First-principles data

Q: What does DFT-PBEsol give for neutral v_Li in NaLiNb2O6 [R3] (40-atom cell, from the pure elements)?
A: The formation energy is 4.96 eV.

Q: What does DFT (LDA) give for a nanosheet of AsSbSTe2 (under +1.6% of biaxial strain in its plane) (remark: doubtful)?
A: The CBM depth below vacuum is 5.18 eV.

Task: estimate the r2SCAN+rVV10 result for the layered hexagonal AlN (10-10) surface (14.3 Å film).
Answer: computed band gap 2.14 eV
In the lab, bulk AlN (wurtzite, P63mc) shows a band gap of 6.2 eV (298 K).

Q: What does DFT-PBE give for PtTe [R-3m]?
A: The electronic density of states near the Fermi level (within about 0.4 eV) is 0.461 states/eV per atom.

Q: What does PET-OMat-S (machine-learned potential) give for the (010) surface of PdPt5Ge3 [Amm2] (11.8 Å film)?
A: The surface energy γ is 1.16 J/m^2.

Task: estimate the DFT-PBE result for PtSeTe [P3m1].
Answer: electronic density of states near the Fermi level (within about 0.2 eV) 0.316 states/eV per atom and average Fermi velocity 5.315 10⁵ m/s

Task: estimate the HSE06@PBE result for a nanosheet of rhombohedral BN (1 layer).
Answer: ionization energy 6.64 eV

Q: What does DFT-r2SCAN give for the LiNbO3 (001) surface [C2/c] (9.8 Å film)?
A: The surface energy γ is 2.31 J/m^2.

Q: What does PET-MAD-S 1.6 (machine-learned potential) give for the C14 Be2V (10-10) surface [P63/mmc] (11.3 Å film)?
A: The surface energy γ is 2.97 J/m^2.

Task: estimate the PET-OMat-S (machine-learned potential) result for the AgBiAsI (11-20) surface [P3m1] (4.3 Å film).
Answer: surface energy γ 0.17 J/m^2

Task: estimate the DFT-PBEsol result for neutral O_i in Ga4AsP3 [P-43m] (32-atom cell, from the pure elements) (remark: doubtful: it includes the strain energy of another functional's geometry).
Answer: formation energy -1.32 eV

Q: What does PBE+D3(BJ) give for TaNb5O9Se3 [P31m]?
A: The computed band gap is 0.00 eV.

Q: What does revPBE give for CsRbH4P2O8 [Pm] (remark: doubtful)?
A: The reciprocal of the direction-averaged inverse hole effective mass is 5.334 m_0.

Q: What does DFT-PBE give for LiNbS3 [R3c]?
A: The a-axis lattice constant is 6.323 Å, the c-axis length is 17.00 Å, the density ρ is 3.318 g/cm3, the ⟨d_NN⟩ is 2.362 Å and the smallest interatomic separation is 2.316 Å.

Task: estimate the DFT-PBE result for the FeB-type YNi (010) surface (6.1 Å film) (remark: doubtful: it includes the strain energy of another functional's geometry).
Answer: surface energy γ 1.29 J/m^2

Task: estimate the DFT (LDA) result for YSc4N5 [Immm] (remark: doubtful: it includes the strain energy of another functional's geometry).
Answer: formation enthalpy -2.47 eV per atom